Simulation summary

Hf2Mn3Ir in R-3m by r2SCAN (remark: not the ground state) -> DOS within ~0.2 eV of E_F 0.588 states/eV per atom, spin polarisation in the vicinity of the Fermi level 11.54 %, maximum local spin moment 3.252 μ_B
NaO3 in No. 44 by HSE06 -> DOS within ~0.2 eV of E_F 0.216 states/eV per atom, Fermi-surface average of v_F 3.483 10⁵ m/s
MnCuGa in P63/mmc by HSEsol -> DOS within ~0.2 eV of E_F 0.319 states/eV per atom, spin polarisation in the vicinity of the Fermi level -41.41 %, maximum local spin moment 4.143 μ_B
MgTlO6Cl in No. 149 by PBEsol -> DOS within ~0.2 eV of E_F 0.503 states/eV per atom, Hill shear modulus 31.16 GPa, Hill-averaged Young's modulus 85.70 GPa, C11 215.0 GPa, C12 109.5 GPa, C13 56.58 GPa
Ti2CuAl3 in No. 166, (11-20) biaxial strain, ε = +0.75% by r2SCAN+D3(BJ) -> DOS within ~0.2 eV of E_F 0.463 states/eV per atom, spin polarisation in the vicinity of the Fermi level -39.03 %, maximum local spin moment 0.803 μ_B, ΔE vs. the undeformed cell 1.574 meV/atom, average in-plane normal stress (+ tensile, − compressive) 2.250 GPa
Hf2MoAu in No. 123 by vdW-DF3-opt2 -> DOS within ~0.2 eV of E_F 0.750 states/eV per atom, Fermi-surface average of v_F 4.230 10⁵ m/s
GdYIr3Ga in R3m, at 12 GPa by PBEsol -> DOS within ~0.2 eV of E_F 0.536 states/eV per atom, spin polarisation in the vicinity of the Fermi level 0.38 %, maximum local spin moment 6.958 μ_B
MoRu in Pmma by N12 -> DOS within ~0.2 eV of E_F 1.226 states/eV per atom, Fermi-surface average of v_F 3.661 10⁵ m/s
ZnNi4AlP in No. 123 by WC -> DOS within ~0.2 eV of E_F 0.668 states/eV per atom
YPt2In in No. 225, constrained to the ScPt2In lattice by r2SCAN -> DOS within ~0.2 eV of E_F 0.392 states/eV per atom, Fermi-surface average of v_F 8.875 10⁵ m/s
δ-HfN, +3.6% shear deformation between [001] and [110] by MS2 -> DOS within ~0.2 eV of E_F 0.289 states/eV per atom, Fermi-surface average of v_F 11.14 10⁵ m/s, ΔE vs. the undeformed cell 5.799 meV/atom, shearing stress (τ) 4.448 GPa
MoPdNi4 in F-43m by HSE12 -> DOS within ~0.2 eV of E_F 0.436 states/eV per atom
V2MoIr in No. 123 by r2SCAN -> DOS within ~0.2 eV of E_F 1.042 states/eV per atom, Fermi-surface average of v_F 3.206 10⁵ m/s
BaPdZn2Ge in No. 44, pressure: 2 GPa by r2SCAN+SOC -> DOS within ~0.2 eV of E_F 0.339 states/eV per atom
Sc2HfZnN in No. 123, constrained to the Sc2TiZnN lattice by PBEsol -> DOS within ~0.2 eV of E_F 0.370 states/eV per atom, Drude ħω_p (rms average over x, y and z) 3.401 eV, free-carrier plasma energy in the ab plane 3.148 eV, bare c-axis plasma frequency ω_p,c 3.858 eV, direction-averaged ρλ 19.15 10⁻¹⁶ Ω m², in-plane ρλ product 21.44 10⁻¹⁶ Ω m²
YPdGe2 in R-3m by rSCAN -> DOS within ~0.2 eV of E_F 0.332 states/eV per atom, Fermi-surface average of v_F 6.197 10⁵ m/s